| formula | space group | theory | result |
|---|---|---|---|
| NaBaScSi2O7 | P21/m, No. 11 | r2SCAN+U ΔSCF | Eu²⁺ Stokes shift 0.88 eV |
| K3B6O10Br | R3m | r2SCAN+U ΔSCF | Eu²⁺ Stokes shift 0.37 eV; energy separation from the Eu²⁺ 5d level up to the CBM 1.51 eV |